Calculated properties

- CHNH2_ads on ruthenium (10-11): rev-vdW-DF2 net Bader charge of the adsorbate -0.29 e, change in work function due to adsorption of one adsorbate per 0.93 nm² -0.82 eV, largest harmonic frequency of the adsorbed species 3385 1/cm
- NH2 adsorbed on Mo(110) precovered with 1.7 C6H6 per nm², 1.75 nm² cell: rev-vdW-DF2 net Bader charge of the adsorbate -0.53 e, adsorption-induced work function change -0.05 eV, largest harmonic frequency of the adsorbed species 3391 1/cm
- aniline adsorbed on α-quartz SiO2(0001) with 9.7 geminal silanols per nm², coverage 0.70 per nm², intact: r²SCAN+rVV10 net Bader charge of the adsorbate 0.09 e, vacuum-level change caused by the adsorbate -0.52 eV
- BC_ads on rhodium (111): rev-vdW-DF2 net Bader charge of the adsorbate -0.24 e, change in work function due to adsorption of one adsorbate per 1.01 nm² 0.08 eV, largest harmonic frequency of the adsorbed species 996 1/cm